bare a-Al$_{2}$O$_{3}$, reaction Hf(OtBu)4 → Hf(OtBu)3* + OtBu* (Hf(OtBu)4 = tetrakis(tert-butoxo)hafnium), surface cell area 1.11 nm² by r²SCAN+rVV10 (remark: one patch of a glass that a learned potential made) -> length of the new Hf-O bond in the product 2.05 Å, length of the new O-Al bond in the product 1.91 Å
amorphous InGaZnO4 with 6.9 OH per nm², reaction O-H* + HfCp(NMe2)3 → O-Hf(C5H5)(NMe2)2* + HNMe2 (HfCp(NMe2)3 = (cyclopentadienyl)tris(dimethylamido)hafnium), 1.16 nm² cell by r²SCAN+rVV10 (remark: one patch of a glass that a learned potential made; the slab has a lower form) -> length of the new Hf-O bond in the product 1.91 Å
hydroxylated SiO$_{2}$(101) in the α-cristobalite phase with 4.9 single (Q³) silanol sites per nm², reaction O-H* + Hf(MeCp)2Me(OMe) → O-Hf(MeCp)2Me* + MeOH (Hf(MeCp)2Me(OMe) = methoxo(methyl)bis(methylcyclopentadienyl)hafnium), surface cell area 1.63 nm² by r²SCAN+rVV10 -> length of the new Hf-O bond in the product 2.00 Å
amino-functionalized HfO$_{2}$(001) (monoclinic phase, μ-NH$_{2}$ coverage 3.8/nm², μ-OH coverage 3.8/nm²), reaction O-H* + Hf(NMe2)4 → O-Hf(NMe2)3* + HNMe2 (Hf(NMe2)4 = tetrakis(dimethylamido)hafnium), surface cell area 1.06 nm² by r²SCAN+rVV10 (remark: the slab has a lower form) -> length of the new Hf-O bond in the product 2.12 Å
hydroxylated rutile SnO2(110), with 4.7 terminal OH and 4.7 bridging OH per nm², reaction O-H* + HfCp(NMe2)3 → O-Hf(NMe2)3* + CpH (with further changes of bonds; HfCp(NMe2)3 = (cyclopentadienyl)tris(dimethylamido)hafnium), 1.29 nm² cell by r²SCAN+rVV10 (remark: other bonds change too; sensitive to the slab's thickness) -> length of the new Hf-O bond in the product 2.13 Å
native cobalt oxide, modelled as wurtzite CoO(0001) with 5.7 bridging OH/nm², reaction O-H* + HfCp2Me2 → O-Hf(C5H5)Me2* + CpH (HfCp2Me2 = bis(cyclopentadienyl)dimethylhafnium), surface cell area 1.40 nm² by r²SCAN+rVV10 -> length of the new Hf-O bond in the product 2.01 Å
OH/4H-SiC(0001) (one OH on every first-layer Si), reaction O-H* + HfCp(NMe2)3 → O-Hf(NMe2)3* + CpH (HfCp(NMe2)3 = (cyclopentadienyl)tris(dimethylamido)hafnium), surface cell area 0.98 nm² by r²SCAN+rVV10 (remark: on the hexagonally stacked one of this polytype's two terraces; other bonds change too) -> length of the new Hf-O bond in the product 2.03 Å
Si$_{0.5}$Ge$_{0.5}$(100) carrying OH on the Si and H on the Ge of each dimer, alternately on either side of the row, reaction O-H* + HfCl4 → O-HfCl3* + HCl, surface cell area 1.22 nm² by r²SCAN+rVV10 (remark: one random arrangement of the alloy) -> length of the new Hf-O bond in the product 1.88 Å